First-principles data

| Compound | System | Functional | Remark | Net s spin on the atom (in its PAW sphere) [electrons] | Net p spin on the atom (in its PAW sphere) [electrons] |
|---|---|---|---|---|---|
| amorphous InGaZnO₄ with a low mass density of 4.75 g cm⁻³ | O atom (neighbours Ga at 1.91 Å (which has 4 O), Zn at 2.02 Å (4 O), In at 2.18 Å (4 O), In at 2.21 Å (5 O); 3.13 Å from the defect) at an O vacancy holding one H (charge 0; as H on metal; the missing O was bonded to 1 In, 1 Ga and 1 Zn; nearest metals In at 1.7 Å, Zn at 2.2 Å, Zn at 3.2 Å, In at 3.4 Å and Ga at 3.4 Å) | r2SCAN | a learned potential made the glass; this form is never the stable one in HSE06 | 0.007 | 0.055 |